Relaxed structures from a DFT study of Al on Ga's site next to interstitial F in InGaZnO4 (P2/m)

They can include metastable forms and reference structures, such as a clean host or a free molecule. Learned potentials proposed many of the starting structures, and made any amorphous part.

A periodic cell (AlFGa23In24O96Zn24, charge -1), relaxed in HSE06:
169
Lattice="-6.6269 -7.6318 8.5523 -6.6422 7.5823 -8.6074 -3.3892 -9.5682 -8.6349" pbc="T T T"
O -9.729 -1.982 -15.037
O -13.357 -5.809 -12.812
O -6.692 -5.789 -12.766
O -8.323 -2.946 -12.782
O -9.931 -0.025 -12.833
O -9.992 -5.782 -12.678
O -11.638 -2.998 -12.689
O -8.315 2.829 -12.679
In -11.675 -4.847 -11.668
In -8.355 -4.83 -11.659
In -10.004 -1.963 -11.748
In -6.687 -1.957 -11.662
In -8.341 0.898 -11.697
O -11.708 -6.757 -10.682
O -6.725 -3.867 -10.661
O -8.374 -1.024 -10.687
O -10.002 -3.865 -10.56
O -8.366 -6.729 -10.536
Zn -11.7 -6.746 -8.692
Zn -6.708 -3.816 -8.68
Zn -8.353 -0.988 -8.709
Ga -6.759 -9.615 -8.557
Ga -8.378 -6.732 -8.593
Zn -5.047 -6.65 -8.597
Ga -10.025 -3.871 -8.626
Ga -5.029 -0.981 -8.6
Ga -6.68 1.855 -8.605
Ga -8.326 4.699 -8.577
O -13.415 -7.749 -8.421
O -6.767 -7.702 -8.373
O -8.412 -4.839 -8.406
O -4.987 -4.671 -8.378
O -10.065 -1.985 -8.422
O -6.707 3.729 -8.389
O -9.984 -7.662 -8.313
O -11.624 -4.799 -8.326
O -6.641 -1.875 -8.297
O -8.283 0.944 -8.295
O -13.317 -9.652 -6.499
O -6.879 -9.692 -6.545
O -15.125 -6.825 -6.476
O -8.416 -6.734 -6.463
O -10.052 -3.882 -6.465
O -11.696 -1.036 -6.451
O -9.981 -9.563 -6.368
O -11.63 -6.701 -6.374
O -4.874 -6.453 -6.43
O -13.265 -3.845 -6.364
O -3.383 -3.783 -6.446
O -5.047 -0.992 -6.434
O -6.695 1.839 -6.427
O -8.346 4.667 -6.426
O -6.626 -3.764 -6.344
O -8.276 -0.946 -6.327
O -9.925 1.886 -6.33
O -4.886 4.729 -6.298
Ga -14.88 -10.6 -6.169
Ga -10.01 -7.674 -6.169
Ga -11.65 -4.817 -6.175
Zn -11.654 -10.573 -6.071
Ga -8.41 -10.574 -6.148
Zn -5.01 -10.521 -6.114
Zn -13.382 -7.703 -6.115
Al -3.46 -7.706 -6.143
Zn -6.674 -7.649 -6.123
Zn -8.332 -4.796 -6.083
Ga -4.987 -4.676 -6.13
Zn -9.992 -1.946 -6.073
Ga -6.657 -1.894 -6.129
Ga -8.304 0.934 -6.132
Zn -3.332 -1.878 -6.011
Zn -4.989 0.935 -6.015
Zn -6.63 3.777 -6.03
F -4.975 -8.581 -5.646
O -8.363 -10.549 -4.217
O -10.011 -7.68 -4.23
O -11.649 -4.824 -4.234
O -5.007 -4.747 -4.19
O -13.295 -1.959 -4.202
O -6.65 -1.918 -4.188
O -8.308 0.934 -4.194
O -10 -13.395 -4.071
O -11.636 -10.544 -4.086
O -13.287 -7.68 -4.127
O -6.711 -7.603 -4.096
O -8.306 -4.778 -4.1
O -9.96 -1.929 -4.085
O -11.613 0.916 -4.055
O -3.31 -1.888 -4.028
O -4.949 0.946 -4.031
In -5.004 -6.698 -3.152
In -11.662 -12.446 -3.054
In -8.351 -12.441 -3.073
In -9.994 -9.575 -3.098
In -6.672 -9.563 -3.15
In -11.654 -6.725 -3.123
In -8.337 -6.703 -3.096
In -13.3 -3.871 -3.118
In -9.979 -3.858 -3.111
In -6.662 -3.839 -3.079
In -3.341 -3.825 -3.056
In -11.624 -1.004 -3.05
In -8.307 -0.984 -3.092
In -9.965 1.867 -3.06
In -6.639 1.88 -3.054
In -4.984 -0.968 -3.011
In -1.667 -0.96 -2.998
In -3.313 1.889 -2.994
O -11.697 -14.358 -2.06
O -6.716 -11.472 -2.087
O -8.343 -8.635 -2.113
O -10.009 -5.778 -2.11
O -3.381 -5.751 -2.081
O -11.65 -2.951 -2.112
O -5.02 -2.903 -2.07
O -6.681 -0.026 -2.076
O -9.971 -11.464 -1.982
O -11.653 -8.619 -1.991
O -5.012 -8.6 -2.008
O -13.304 -5.777 -1.998
O -6.652 -5.748 -1.979
O -8.314 -2.898 -1.975
O -9.93 -0.026 -1.972
O -8.364 -14.345 -1.936
O -1.674 -2.879 -1.916
O -3.316 -0.009 -1.887
Zn -6.697 -11.471 -0.104
Zn -8.313 -8.606 -0.13
Ga -5.031 -8.608 -0.058
Zn -9.965 -5.775 -0.12
Zn -3.354 -5.737 -0.1
Zn -11.599 -2.95 -0.124
Zn -5.003 -2.909 -0.084
Zn -6.655 -0.029 -0.089
Ga -8.413 -14.372 0.027
Ga -9.997 -11.444 -0.04
Ga -6.67 -5.766 -0.043
Ga -8.314 -2.918 -0.031
Zn -13.22 -0.093 -0.024
Ga -9.94 -0.064 -0.025
O -10.036 -9.559 0.137
O -8.411 -12.469 0.19
O -11.692 -6.734 0.153
O -5.063 -6.737 0.176
O -6.716 -3.897 0.174
O -11.487 -1.038 0.185
O -8.341 -1.046 0.165
O -4.992 -0.987 0.213
O -10.013 -15.3 0.312
O -6.618 -9.529 0.276
O -8.262 -6.681 0.269
O -9.895 -3.854 0.281
O -3.287 -3.808 0.317
O -1.717 -1.009 0.252
O -6.688 -5.78 2.156
O -8.328 -2.933 2.159
O -8.239 -8.559 2.255
O -9.885 -5.737 2.262
O -4.946 -2.877 2.269
Zn -8.361 -12.458 2.491
Ga -6.641 -9.547 2.461
Ga -8.275 -6.693 2.484
Ga -9.912 -3.864 2.477
Ga -3.313 -3.816 2.483
Zn -4.99 -6.695 2.564
Zn -6.643 -3.863 2.578
O -8.289 -6.69 4.428
In -6.635 -5.736 5.588
O -6.649 -7.663 6.563

A periodic cell (AlFGa23In24O96Zn24, charge +1, net moment 2 μB), relaxed in HSE06:
169
Lattice="-6.6269 -7.6318 8.5523 -6.6422 7.5823 -8.6074 -3.3892 -9.5682 -8.6349" pbc="T T T"
O -9.715 -2.006 -14.96
O -13.372 -5.787 -12.814
O -6.691 -5.77 -12.783
O -8.304 -2.959 -12.76
O -9.989 -5.77 -12.68
O -11.674 -2.931 -12.738
O -8.33 2.831 -12.68
In -10.008 -1.97 -11.757
In -11.674 -4.836 -11.703
In -8.36 0.893 -11.736
In -8.349 -4.833 -11.641
In -6.69 -1.96 -11.641
O -11.706 -6.749 -10.697
O -8.401 -1.007 -10.715
O -10.017 -3.861 -10.577
O -6.698 -3.884 -10.629
O -8.347 -6.744 -10.546
Zn -11.7 -6.742 -8.712
Zn -5.042 -6.708 -8.709
Zn -6.694 -3.839 -8.652
Zn -8.354 -0.986 -8.727
Ga -15.03 -6.794 -8.578
Ga -8.388 -6.726 -8.618
Ga -10.023 -3.868 -8.633
Ga -5.042 -0.976 -8.589
Ga -6.685 1.858 -8.621
Ga -8.313 4.704 -8.579
O -13.402 -7.758 -8.427
O -8.409 -4.846 -8.411
O -10.053 -1.989 -8.43
O -6.706 3.734 -8.393
O -9.984 -7.664 -8.314
O -6.748 -7.685 -8.338
O -11.609 -4.809 -8.319
O -4.964 -4.781 -8.277
O -6.647 -1.889 -8.307
O -8.281 0.94 -8.302
O -7.076 -9.802 -6.672
O -13.31 -9.66 -6.501
O -15.09 -6.84 -6.478
O -8.458 -6.731 -6.464
O -10.046 -3.881 -6.466
O -11.689 -1.037 -6.472
O -9.99 -9.598 -6.401
O -11.634 -6.707 -6.372
O -4.716 -6.294 -6.411
O -13.261 -3.85 -6.378
O -6.633 -3.738 -6.352
O -3.36 -3.737 -6.443
O -5.052 -0.992 -6.439
O -6.702 1.847 -6.434
O -8.346 4.684 -6.428
O -8.283 -0.933 -6.327
O -9.918 1.898 -6.325
O -4.887 4.725 -6.306
F -5.081 -8.502 -6.18
Al -3.382 -7.76 -6.202
Ga -10.044 -7.689 -6.166
Ga -11.642 -4.819 -6.181
Ga -14.851 -10.621 -6.145
Zn -11.674 -10.59 -6.052
Zn -4.906 -10.532 -6.123
Zn -6.901 -7.802 -6.111
Zn -13.355 -7.717 -6.113
Zn -8.341 -4.788 -6.076
Zn -9.987 -1.947 -6.073
Ga -6.676 -1.864 -6.126
Ga -8.303 0.942 -6.131
Ga -8.519 -10.651 -5.956
Ga -4.981 -4.511 -6.025
Zn -3.319 -1.832 -6.011
Zn -4.997 0.947 -6.048
Zn -6.625 3.772 -6.034
O -3.398 -7.634 -4.306
O -10.01 -7.715 -4.232
O -11.649 -4.828 -4.243
O -5.019 -4.728 -4.15
O -13.283 -1.967 -4.219
O -6.646 -1.924 -4.183
O -8.294 0.929 -4.186
O -9.978 -13.381 -4.072
O -8.38 -10.559 -4.121
O -11.622 -10.537 -4.072
O -13.3 -7.69 -4.128
O -6.687 -7.656 -4.149
O -8.287 -4.786 -4.1
O -9.948 -1.934 -4.088
O -11.595 0.912 -4.068
O -4.963 0.945 -4.054
O -3.313 -1.898 -4.031
In -11.662 -12.449 -3.085
In -6.666 -9.564 -3.058
In -11.664 -6.723 -3.133
In -8.338 -6.712 -3.126
In -5.018 -6.707 -3.115
In -13.296 -3.877 -3.118
In -9.98 -3.863 -3.124
In -11.61 -1.01 -3.061
In -8.302 -0.985 -3.082
In -4.986 -0.965 -3.06
In -9.954 1.863 -3.069
In -6.638 1.881 -3.056
In -3.309 1.897 -3.088
In -8.352 -12.467 -2.992
In -10.019 -9.571 -3.008
In -6.673 -3.83 -3.028
In -3.329 -3.812 -3.012
O -11.693 -14.377 -2.108
O -6.694 -11.484 -2.069
O -8.339 -8.614 -2.097
O -10.007 -5.788 -2.13
O -3.38 -5.762 -2.095
O -11.648 -2.95 -2.116
O -6.649 -0.039 -2.051
O -11.674 -8.606 -1.98
O -5.006 -8.6 -1.997
O -13.315 -5.777 -2.011
O -6.658 -5.773 -1.99
O -8.323 -2.9 -1.972
O -5.015 -2.866 -2.028
O -9.925 -0.03 -1.973
O -8.37 -14.37 -1.924
O -10.001 -11.492 -1.934
O -1.67 -2.855 -1.913
O -3.276 0.018 -1.944
Zn -6.679 -11.476 -0.077
Zn -8.318 -8.605 -0.106
Zn -9.971 -5.774 -0.148
Zn -3.34 -5.745 -0.102
Zn -11.599 -2.946 -0.131
Zn -13.189 -0.092 -0.069
Zn -6.678 -0.01 -0.072
Ga -3.244 0.02 -0.052
Ga -9.989 -11.461 0.002
Ga -5.019 -8.609 -0.033
Ga -6.666 -5.775 -0.041
Ga -8.317 -2.924 -0.031
Zn -4.989 -2.944 -0.046
Ga -9.935 -0.07 -0.031
O -10.051 -9.571 0.114
O -6.712 -3.899 0.146
O -4.883 -0.922 0.138
O -8.403 -12.481 0.2
O -11.695 -6.729 0.156
O -5.053 -6.732 0.162
O -8.333 -1.052 0.159
O -11.492 -1.028 0.199
O -6.615 -9.53 0.263
O -8.269 -6.673 0.279
O -9.898 -3.857 0.284
O -3.272 -3.807 0.318
O -1.683 -0.983 0.276
O -10.015 -15.298 0.351
O -6.672 -5.783 2.137
O -8.228 -8.559 2.237
O -8.321 -2.94 2.153
O -4.971 -2.88 2.227
O -9.887 -5.737 2.272
Ga -6.632 -9.553 2.447
Ga -8.27 -6.688 2.44
Ga -9.915 -3.868 2.449
Zn -8.347 -12.461 2.496
Ga -3.309 -3.81 2.488
Zn -4.974 -6.696 2.553
Zn -6.658 -3.889 2.584
O -8.272 -6.692 4.387
In -8.27 -8.594 5.496
In -6.622 -5.746 5.538
O -6.645 -7.656 6.543

A periodic cell (AlFGa23In24O96Zn24, net moment 1 μB), relaxed in HSE06:
169
Lattice="-6.6269 -7.6318 8.5523 -6.6422 7.5823 -8.6074 -3.3892 -9.5682 -8.6349" pbc="T T T"
O -9.739 -2.005 -14.965
O -9.986 -0.03 -12.897
O -13.356 -5.8 -12.819
O -6.692 -5.789 -12.768
O -8.305 -2.958 -12.765
O -9.989 -5.773 -12.682
O -11.646 -2.933 -12.719
O -8.329 2.833 -12.684
In -9.999 -1.965 -11.756
In -11.673 -4.834 -11.702
In -8.351 0.895 -11.729
In -8.349 -4.836 -11.647
In -6.685 -1.963 -11.645
O -11.708 -6.747 -10.698
O -8.389 -1.013 -10.705
O -10.009 -3.865 -10.571
O -6.706 -3.884 -10.631
O -8.359 -6.739 -10.539
Zn -11.695 -6.745 -8.714
Zn -5.057 -6.745 -8.671
Zn -6.696 -3.84 -8.653
Zn -8.352 -0.988 -8.721
Ga -6.763 -9.633 -8.57
Ga -15.025 -6.787 -8.604
Ga -8.389 -6.739 -8.607
Ga -10.023 -3.872 -8.633
Ga -5.034 -0.982 -8.603
Ga -6.683 1.857 -8.618
Ga -8.321 4.704 -8.565
O -13.402 -7.756 -8.44
O -8.41 -4.85 -8.402
O -10.059 -1.989 -8.427
O -6.706 3.731 -8.39
O -9.989 -7.67 -8.316
O -6.781 -7.722 -8.328
O -11.617 -4.804 -8.326
O -4.956 -4.766 -8.348
O -6.642 -1.888 -8.31
O -8.281 0.941 -8.302
O -4.724 -6.245 -6.553
O -6.888 -9.765 -6.504
O -13.32 -9.657 -6.499
O -15.07 -6.825 -6.482
O -8.457 -6.731 -6.454
O -10.049 -3.882 -6.468
O -11.696 -1.037 -6.466
O -9.985 -9.573 -6.367
O -11.637 -6.699 -6.377
O -13.262 -3.843 -6.37
O -6.629 -3.737 -6.359
O -3.37 -3.734 -6.442
O -5.051 -0.989 -6.441
O -6.699 1.844 -6.431
O -8.347 4.685 -6.428
O -8.284 -0.936 -6.333
O -9.924 1.892 -6.339
O -4.887 4.723 -6.297
Ga -14.869 -10.617 -6.154
Ga -10.045 -7.685 -6.17
Al -3.342 -7.743 -6.203
Ga -11.648 -4.814 -6.18
Zn -11.661 -10.582 -6.068
Ga -8.441 -10.616 -6.128
Zn -4.995 -10.48 -6.113
Zn -6.907 -7.826 -6.084
Zn -13.348 -7.716 -6.112
Zn -8.34 -4.792 -6.078
Zn -9.993 -1.946 -6.08
Ga -6.671 -1.862 -6.124
Ga -8.307 0.942 -6.138
F -5.012 -8.352 -6.049
Ga -4.983 -4.515 -6.011
Zn -3.323 -1.832 -5.998
Zn -4.996 0.943 -6.028
Zn -6.634 3.781 -6.037
O -8.383 -10.561 -4.2
O -10.015 -7.691 -4.23
O -11.651 -4.826 -4.24
O -5.018 -4.753 -4.156
O -13.298 -1.96 -4.209
O -6.651 -1.927 -4.187
O -8.311 0.933 -4.199
O -10.001 -13.398 -4.076
O -11.641 -10.551 -4.082
O -13.291 -7.689 -4.126
O -6.689 -7.627 -4.121
O -8.294 -4.782 -4.101
O -9.959 -1.934 -4.094
O -11.605 0.914 -4.068
O -3.318 -1.893 -4.019
O -4.959 0.939 -4.041
In -11.664 -12.456 -3.069
In -8.354 -12.448 -3.069
In -10.005 -9.582 -3.083
In -6.681 -9.572 -3.12
In -11.659 -6.725 -3.123
In -8.34 -6.709 -3.109
In -5.01 -6.714 -3.111
In -13.3 -3.872 -3.121
In -9.983 -3.86 -3.12
In -11.623 -1.007 -3.064
In -8.313 -0.984 -3.097
In -9.96 1.867 -3.067
In -6.645 1.881 -3.065
In -6.679 -3.836 -3.036
In -3.329 -3.819 -3.016
In -4.992 -0.969 -3.009
In -1.668 -0.961 -3.005
In -3.319 1.878 -3.031
O -11.698 -14.384 -2.082
O -6.705 -11.48 -2.093
O -8.344 -8.631 -2.117
O -10.008 -5.78 -2.12
O -3.377 -5.764 -2.087
O -11.652 -2.947 -2.115
O -5.022 -2.905 -2.061
O -6.687 -0.027 -2.081
O -9.986 -11.483 -1.964
O -11.658 -8.618 -1.993
O -5.01 -8.606 -2.003
O -13.313 -5.776 -2.009
O -6.659 -5.768 -1.983
O -8.329 -2.897 -1.974
O -9.939 -0.032 -1.977
O -8.368 -14.349 -1.943
O -1.668 -2.871 -1.909
O -3.316 -0.006 -1.891
Zn -6.684 -11.471 -0.106
Zn -8.319 -8.609 -0.128
Zn -9.971 -5.774 -0.133
Zn -3.348 -5.739 -0.097
Zn -11.602 -2.947 -0.129
Zn -5.008 -2.914 -0.072
Zn -13.222 -0.106 -0.052
Zn -6.661 -0.037 -0.095
Ga -9.982 -11.455 -0.027
Ga -5.027 -8.611 -0.047
Ga -6.674 -5.774 -0.038
Ga -8.322 -2.921 -0.028
Ga -9.944 -0.07 -0.032
O -10.045 -9.571 0.118
O -11.697 -6.735 0.146
O -8.401 -12.473 0.201
O -5.061 -6.737 0.165
O -6.724 -3.903 0.154
O -8.347 -1.051 0.164
O -11.503 -1.03 0.207
O -4.993 -0.987 0.216
O -9.984 -15.312 0.338
O -6.62 -9.532 0.264
O -8.272 -6.682 0.27
O -9.904 -3.856 0.282
O -3.283 -3.805 0.309
O -1.714 -0.995 0.257
O -6.686 -5.786 2.145
O -8.233 -8.557 2.242
O -8.329 -2.94 2.155
O -9.889 -5.739 2.265
O -4.958 -2.901 2.259
Zn -8.351 -12.449 2.488
Ga -6.639 -9.548 2.457
Ga -8.277 -6.692 2.465
Ga -9.916 -3.869 2.469
Ga -3.308 -3.812 2.478
Zn -4.983 -6.694 2.552
Zn -6.653 -3.877 2.575
O -8.289 -6.699 4.411
In -6.63 -5.746 5.552
O -6.648 -7.658 6.552

A periodic cell (AlFGa23In24O96Zn24, charge -1), relaxed in HSE06:
169
Lattice="-6.6269 -7.6318 8.5523 -6.6422 7.5823 -8.6074 -3.3892 -9.5682 -8.6349" pbc="T T T"
O -9.727 -1.981 -15.038
O -13.355 -5.809 -12.814
O -6.691 -5.788 -12.767
O -8.321 -2.946 -12.784
O -9.929 -0.024 -12.834
O -9.99 -5.782 -12.679
O -11.636 -2.997 -12.69
O -8.313 2.829 -12.68
In -11.673 -4.847 -11.67
In -8.353 -4.83 -11.66
In -10.002 -1.963 -11.75
In -6.685 -1.956 -11.663
In -8.339 0.898 -11.698
O -11.706 -6.757 -10.683
O -6.724 -3.867 -10.663
O -8.372 -1.024 -10.688
O -10 -3.865 -10.561
O -8.364 -6.729 -10.537
Zn -11.698 -6.746 -8.693
Zn -6.706 -3.815 -8.682
Zn -8.351 -0.987 -8.711
Ga -6.757 -9.615 -8.558
Ga -8.376 -6.732 -8.594
Zn -5.045 -6.65 -8.598
Ga -10.023 -3.87 -8.628
Ga -5.027 -0.981 -8.601
Ga -6.678 1.855 -8.606
Ga -8.324 4.699 -8.579
O -13.413 -7.748 -8.423
O -6.765 -7.702 -8.374
O -8.41 -4.839 -8.407
O -4.985 -4.67 -8.38
O -10.063 -1.984 -8.423
O -6.705 3.73 -8.39
O -9.983 -7.661 -8.315
O -11.622 -4.799 -8.327
O -6.64 -1.874 -8.299
O -8.281 0.945 -8.297
O -13.315 -9.651 -6.5
O -6.877 -9.692 -6.546
O -15.123 -6.825 -6.478
O -8.414 -6.734 -6.465
O -10.05 -3.882 -6.466
O -11.694 -1.036 -6.452
O -9.979 -9.563 -6.369
O -11.628 -6.7 -6.376
O -4.872 -6.453 -6.432
O -13.263 -3.845 -6.366
O -3.381 -3.783 -6.447
O -5.045 -0.991 -6.435
O -6.693 1.839 -6.429
O -8.344 4.668 -6.428
O -6.624 -3.764 -6.345
O -8.274 -0.945 -6.328
O -9.923 1.886 -6.331
O -4.884 4.729 -6.299
Ga -14.878 -10.599 -6.17
Ga -10.008 -7.674 -6.171
Ga -11.648 -4.816 -6.176
Zn -11.652 -10.573 -6.072
Ga -8.408 -10.574 -6.15
Zn -5.008 -10.52 -6.116
Zn -13.38 -7.703 -6.116
Al -3.458 -7.706 -6.145
Zn -6.672 -7.648 -6.124
Zn -8.33 -4.795 -6.085
Ga -4.985 -4.676 -6.131
Zn -9.99 -1.945 -6.074
Ga -6.655 -1.894 -6.13
Ga -8.303 0.934 -6.133
Zn -3.33 -1.877 -6.013
Zn -4.987 0.935 -6.016
Zn -6.628 3.778 -6.031
F -4.973 -8.581 -5.648
O -8.361 -10.548 -4.218
O -10.009 -7.679 -4.231
O -11.647 -4.824 -4.236
O -5.005 -4.747 -4.191
O -13.294 -1.958 -4.204
O -6.648 -1.917 -4.189
O -8.306 0.934 -4.195
O -9.998 -13.395 -4.073
O -11.634 -10.544 -4.088
O -13.285 -7.68 -4.129
O -6.709 -7.603 -4.098
O -8.304 -4.777 -4.101
O -9.958 -1.928 -4.087
O -11.611 0.916 -4.057
O -3.308 -1.887 -4.029
O -4.947 0.947 -4.032
In -6.67 -9.563 -3.151
In -5.003 -6.697 -3.154
In -11.66 -12.446 -3.055
In -8.349 -12.441 -3.075
In -9.992 -9.575 -3.099
In -11.652 -6.725 -3.124
In -8.335 -6.703 -3.097
In -13.298 -3.871 -3.119
In -9.977 -3.857 -3.113
In -6.66 -3.838 -3.081
In -3.339 -3.824 -3.057
In -11.622 -1.003 -3.052
In -8.306 -0.984 -3.094
In -9.963 1.867 -3.061
In -6.637 1.88 -3.056
In -4.983 -0.967 -3.013
In -1.666 -0.96 -2.999
In -3.311 1.889 -2.995
O -11.695 -14.357 -2.062
O -6.714 -11.472 -2.089
O -8.341 -8.635 -2.114
O -10.007 -5.778 -2.111
O -3.379 -5.75 -2.083
O -11.649 -2.95 -2.113
O -5.018 -2.903 -2.071
O -6.68 -0.026 -2.078
O -9.969 -11.463 -1.983
O -11.651 -8.618 -1.992
O -5.01 -8.6 -2.01
O -13.302 -5.777 -1.999
O -6.65 -5.747 -1.981
O -8.313 -2.898 -1.976
O -9.928 -0.026 -1.973
O -8.362 -14.345 -1.937
O -1.672 -2.879 -1.917
O -3.314 -0.009 -1.888
Zn -6.696 -11.47 -0.106
Zn -8.311 -8.605 -0.132
Ga -5.029 -8.608 -0.059
Zn -9.963 -5.774 -0.122
Zn -3.352 -5.737 -0.101
Zn -11.597 -2.95 -0.125
Zn -5.001 -2.909 -0.086
Zn -6.653 -0.028 -0.09
Ga -8.411 -14.371 0.026
Ga -9.995 -11.443 -0.041
Ga -6.668 -5.766 -0.045
Ga -8.313 -2.917 -0.032
Zn -13.219 -0.093 -0.026
Ga -9.938 -0.063 -0.026
O -10.034 -9.559 0.136
O -8.409 -12.469 0.189
O -11.69 -6.734 0.151
O -5.062 -6.737 0.174
O -6.714 -3.896 0.172
O -11.486 -1.038 0.184
O -8.339 -1.046 0.164
O -4.99 -0.987 0.211
O -10.011 -15.299 0.31
O -6.616 -9.529 0.275
O -8.26 -6.68 0.268
O -9.894 -3.854 0.28
O -3.285 -3.807 0.315
O -1.715 -1.008 0.25
O -6.686 -5.78 2.155
O -8.326 -2.933 2.157
O -8.237 -8.559 2.254
O -9.883 -5.736 2.261
O -4.944 -2.877 2.268
Zn -8.359 -12.457 2.49
Ga -6.639 -9.547 2.459
Ga -8.273 -6.693 2.483
Ga -9.91 -3.863 2.476
Ga -3.311 -3.815 2.482
Zn -4.988 -6.694 2.563
Zn -6.641 -3.863 2.577
O -8.287 -6.69 4.427
In -6.633 -5.736 5.587
O -6.647 -7.662 6.562
